Computed values

(001)-oriented monoclinic HfO2 with an aminated surface of 3.8 NH2 bridges and 3.8 OH bridges per nm², reaction HfCl4 → HfCl3* + Cl*, 1.06 nm² surface unit cell | rev-vdW-DF2//r2SCAN+rVV10 (remark: r2SCAN+rVV10 missed its lab check on barriers; a lower path may exist; the slab has a lower form) | ΔE‡ (from the adsorbed state) 1.67 eV | transition-state energy relative to the separated reactants -0.27 eV
bare Ru(0001), tricarbonyl(trimethylenemethane)ruthenium adsorbed on a full inhibitor layer of butylsilane (bound by SiH3(nBu) → SiC4H10* + H2; 6.3 per nm²), less one molecule per cell,, 1.57 nm² cell | optB88-vdW//r2SCAN+rVV10 (remark: not checked against measurements; the reference layer relaxed to a lower form) | molecular ΔE_ads (negative for binding) -0.58 eV
a-SiO2 with a surface OH coverage of 4.1 per nm², reaction [C6H5O]* + HfCl4 → Cl* + [C6H5O]HfCl3 at a full inhibitor layer of phenol (bound by phenol + OH* → C6H5O* + H2O; 4.1 per nm²), 1.45 nm² surface unit cell, gas-phase pressure of 10 Pa | transition-state theory on ωB97M-V//r2SCAN+rVV10 (remark: not checked against measurements; one patch of a glass that a learned potential made; the slab has a lower form; with estimated vibrations) | common logarithm of the net per-site reaction rate in s⁻¹ at 150 °C, competition from other reactions ignored -19.2 | common logarithm of the net per-site reaction rate in s⁻¹ at 250 °C, competition from other reactions ignored -15.8 | common logarithm of the net per-site reaction rate in s⁻¹ at 350 °C, competition from other reactions ignored -13.4
bare W(110) slab, dimethylbis(methylcyclopentadienyl)hafnium adsorbed on a full inhibitor layer of butanethiol (bound by BuSH → C4H9S* + ½ H2; 6.1 per nm²), 1.48 nm² surface unit cell, gas-phase pressure of 10 Pa | transition-state theory on rev-vdW-DF2//r2SCAN+rVV10 (remark: not checked against measurements; with estimated vibrations) | log₁₀ of the equilibrium fractional surface coverage of the undissociated molecule at 250 °C, reactions excluded -11.2
bare (100) face of TiN, reaction Y(MeCp)3 → C18H20Y* + H* (by C-H scission, on the surface's metal atoms; Y(MeCp)3 = tris(methylcyclopentadienyl)yttrium), 1.16 nm² surface unit cell, gas-phase pressure of 10 Pa | transition-state theory on rev-vdW-DF2//r2SCAN+rVV10 (remark: this method missed its lab check on sticking probabilities) | Arrhenius activation energy at 250 °C, relative to the adsorbed state 1.00 eV | log10 of the forward rate constant from the adsorbed state (s⁻¹) at 250 °C 3.4 | log10 of the rate constant of the reverse reaction in s⁻¹ at 250 °C 3.5 | log10 of the reaction probability at 250 °C -6.5
bare Cu(111), reaction [C2H2N3]* + Ru(EtCp)2 → EtCp* + [C2H2N3]Ru(EtCp)* (Ru(EtCp)2 = bis(ethylcyclopentadienyl)ruthenium) at a full inhibitor layer of 1,2,4-triazole (bound by triazole → C2H2N3* + ½ H2; 5.4 per nm²), 1.48 nm² cell, gas at 10 Pa | transition-state theory on rev-vdW-DF2//r2SCAN+rVV10 (remark: not checked against measurements; from a constrained structure, not a true saddle; its electronic state is in doubt; the final products' energy is unknown; with estimated vibrations) | common logarithm of the net per-site reaction rate in s⁻¹ at 150 °C, competition from other reactions ignored -42.4 | common logarithm of the net per-site reaction rate in s⁻¹ at 250 °C, competition from other reactions ignored -34.4 | common logarithm of the net per-site reaction rate in s⁻¹ at 350 °C, competition from other reactions ignored -28.9
Si(100) (2×1) reconstructed surface with every dimer atom capped by one H, reaction Si-H* + NiCp2 → Si-Ni(C5H5)* + CpH (NiCp2 = bis(cyclopentadienyl)nickel), 1.18 nm² surface unit cell, gas-phase pressure of 10 Pa | transition-state theory on HSE06-D3(BJ)//r2SCAN+rVV10 (remark: r2SCAN+rVV10 missed its lab check on sticking probabilities; a spin crossing wasn't calculated; its electronic state is in doubt) | common logarithm of the net per-site reaction rate in s⁻¹ at 150 °C, competition from other reactions ignored -9.0 | common logarithm of the net per-site reaction rate in s⁻¹ at 250 °C, competition from other reactions ignored -7.4 | common logarithm of the net per-site reaction rate in s⁻¹ at 350 °C, competition from other reactions ignored -6.3 | common logarithm of the net per-site reaction rate in s⁻¹ at 450 °C, competition from other reactions ignored -5.5
a-Al2O3 with a surface OH coverage of 7.2 per nm², bis(acetylacetonato)dioxomolybdenum adsorbed on a full inhibitor layer of bis(dimethylamino)dimethylsilane (bound by SiMe2(NMe2)2 + H* → SiC4H12N* + C2H7N; 1.8 per nm²), 1.11 nm² surface unit cell | optB88-vdW//r2SCAN+rVV10 (remark: not checked against measurements; crowded by its periodic images; one patch of a glass that a learned potential made; the slab has a lower form) | molecular ΔE_ads (negative for binding) -1.03 eV
hydroxylated wurtzite ZnO(0001) (5.6 bridging OH/nm²), reaction [C6H6N]* + MoCl5 → Cl* + [C6H6N]MoCl4 at a full inhibitor layer of aniline (bound by aniline + OH* → C6H6N* + H2O; 4.9 per nm²), less one molecule per cell,, 1.44 nm² surface unit cell | optB88-vdW//r2SCAN+rVV10 (remark: not checked against measurements; from a constrained structure, not a true saddle; the adsorbed precursor is ionized, so this holds only at about one per cell; the polar slab has an unscreened field; the reference layer relaxed to a lower form) | ΔE‡ (from the adsorbed state) 1.70 eV
native oxide of molybdenum, modeled as amorphous MoO3 with 4.1 OH per nm², reaction Ru(tmm)(CO)3 → Ru(tmm)(CO)2* + CO (Ru(tmm)(CO)3 = tricarbonyl(trimethylenemethane)ruthenium) at a full inhibitor layer of (dimethylamino)trimethylsilane (bound by SiMe3(NMe2) + H* → SiC3H9* + C2H7N; 2.7 per nm²), less one molecule per cell,, 1.46 nm² surface unit cell | rev-vdW-DF2//r2SCAN+rVV10 (remark: not checked against measurements; from a constrained structure, not a true saddle; one patch of a glass that a learned potential made) | inhibitor-induced shift in transition-state energy (inhibited minus uninhibited surface, each at its best site) 0.29 eV